Calculated properties

Within LAK + Boltzmann transport with a constant mean free path, palladium sulfide (Pd$_4$S) (space group P-42$_1$c) (r²SCAN geometry) (remark: the same calculation in r2SCAN missed its lab check; the mean Hall coefficient's sign depends on the scattering that is assumed) is found to have a 295 K ordinary Hall coeff. (low field, B along a, − for electrons, + for holes) of 2.28 ×10⁻¹⁰ m³/C, a R$_H$ (ordinary, B → 0, B ∥ c, T = 295 K, negative if electron-like) of -0.376 ×10⁻¹⁰ m³/C and an ordinary R$_H$ at 295 K (low-field limit, directional average, negative if electron-like) of 1.40 ×10⁻¹⁰ m³/C.

Within DD-PBE0 on HSE06 geometries, N at the O position next to N at the O position (N$_{\mathrm{O}}$–N$_{\mathrm{O}}$) in low quartz (SiO$_2$) (charge -1, spin 1/2, about C1 symmetry, nucleus: N with 2 Si at 1.63 to 1.64 Å, part of the defect, 2.68 Å from the atom with the most spin) (remark: HSE06, which gave the structure, may spread the hole too far) is found to have an isotropic part of the nitrogen-14 hyperfine tensor of 7.68 MHz, a ¹⁴N dipolar HFCC A$_{dip}$ (A∥ = A$_{iso}$ + 2A_dip) of 16.2 MHz, a quadrupolar coupling constant C$_Q$ for nitrogen-14 of -2.29 MHz and a local spin population from Voronoi analysis of 0.311 electrons.

Within ωB97M-V without VV10//ωB97X-D3(BJ), gaseous TiHCl (name: chlorohydridotitanium) is found to have a dipole moment μ of 3.28 D.

Ag at the Zr position (Ag$_{\mathrm{Zr}}$) in baddeleyite (ZrO$_2$) was studied in HSE06, where its 0–0 transition energy for hole capture starting from charge state -3 equals 2.81 eV, its lattice reorganization energy λ (h⁺ capture, initial q = -3) equals 1.10 eV, its mean phonon energy of the q → q + 1 hole-capture transition with q = -3 equals 57 meV, its lower bound on the Huang–Rhys factor S for hole capture in charge state -3 equals 19.2, its classical hole capture barrier (q = -3) equals 0.67 eV and its vertical emission energy for radiative hole capture by the -3 state equals 1.71 eV.

Within optB88-vdW//rev-vdW-DF2, the reaction CH2CH2I* → CH2CHI* + H* on Mo(110) (remark: the same calculation in rev-vdW-DF2 missed its lab check; the path may rise further; only an estimate, as no saddle converged; a reactant or product has no intact minimum) is found to have an intrinsic activation energy of the surface step, from the adsorbed reactant of 0.13 eV.

Within transition-state theory on rev-vdW-DF2//r²SCAN+rVV10, the reaction Hf(NMe2)4 → Hf(NMe2)3* + NMe2* (Hf(NMe2)4 = tetrakis(dimethylamido)hafnium) on amorphous InGaZnO$_4$ with 6.9 OH per 100 Å² of surface (lateral cell area 1.16 nm², under 10 Pa of gas) (remark: this method missed its lab check on sticking probabilities; a lower, reacted state exists; crowded by its periodic images; one patch of a glass that a learned potential made; the product can fall back, so it assumes a further step that takes 1 s; the saddle may be that of another motion; the slab has a lower form; with estimated vibrations) is found to have a common logarithm of the net per-site reaction rate in s⁻¹ at 150 °C, competition from other reactions ignored of -10.0, a common logarithm of the net per-site reaction rate in s⁻¹ at 250 °C, competition from other reactions ignored of -8.2, a common logarithm of the net per-site reaction rate in s⁻¹ at 350 °C, competition from other reactions ignored of -7.5 and a common logarithm of the net per-site reaction rate in s⁻¹ at 450 °C, competition from other reactions ignored of -9.1.

Within ωB97M-V/SMD//B3LYP-D4 with 12 explicit outer waters, [HfCl$_4$(OH)$_2$]²⁻(aq) (octahedral coordination, spin singlet) is found to have a total charge on the outer waters from IAO population analysis of -0.34 e.

the [-111] symmetric tilt GB Σ13(431) of bcc-W was studied in r2SCAN, where its largest cavity radius, center to nearest nucleus equals 2.10 Å.

An O atom (bonded to 2 In and 1 Ga; to 3 In and 1 Ga without the defect; 2.47 Å from the defect) at an O vacancy holding one H (charge +1; as H on metal; the missing O was bonded to 2 In and 1 Ga; nearest metals In at 2.1 Å, In at 2.4 Å, Zn at 2.6 Å, Ga at 2.7 Å and Zn at 3.1 Å) in non-crystalline In–Ga–Zn oxide with [In]:[Ga]:[Zn] = 2:1:1 was studied in r2SCAN (remark: such values missed their lab check; a learned potential made the glass), where its NQCC C_Q for ¹⁷O equals -4.35 MHz and its EFG asymmetry parameter η equals 0.73.

Within transition-state theory on optB88-vdW//r²SCAN+rVV10 (no better than guessing on published processes), the initial uptake of MoCl5 after the inhibitor trichloro(propyl)silane (100 Pa; a full layer wherever it stays) on bare Mo(110) versus amorphous Si$_3$N$_4$ with 4.3 NH$_2$ and 4.3 NH per nm² (gas-phase precursor at a pressure of 10 Pa) (remark: r2SCAN+rVV10 missed its lab check on sticking probabilities; first steps on ideal surfaces, not a film's selectivity; one patch of a glass that a learned potential made; the slab has a lower form; this approach missed its lab check on selectivity; uptake on Mo(110) is rough; uptake on Si3N4 is rough) is found to have a log10 uptake rate on Mo(110) minus log10 uptake rate on Si$_3$N$_4$ at 400 °C of 11.7.

the gas-phase oxidative addition Ru(cymene) + HI → RuH(cymene)I (cymene: p-cymene) was studied in PW6B95-D3(BJ)//ωB97X-D3(BJ) (ωB97X-V for some structures) (remark: the same calculation in ωB97M-V missed its lab check on activation energies), where its activation enthalpy at 298 K relative to the separated reactants on the triplet surface equals -66.5 kJ/mol.

The reaction Si-O + NH3 → Si-NH2 + H-O of one molecule with one Si-O bond in amorphous organosilicate dielectric (SiCOH) with a CH$_2$ bridge fraction of 0.25 (model composition Si$_{32}$C$_{16}$O$_{48}$H$_{32}$) (at the saddle point, for one site chosen for a low-lying TS (bond length 1.62 Å, attacked Si neighbors: 4 O, leaving O neighbors: 2 Si, Si–O–Si angle: 162°)) was studied in r²SCAN+rVV10 (remark: the glass is a bond-switching model), where its Bader charge on the attacked Si atom equals 3.23 e, its net atomic charge of the leaving O from Bader analysis equals -1.54 e, its Bader charge of the nitrogen from the molecule equals -1.50 e and its net atomic charge of the transferred H from Bader analysis equals 0.57 e.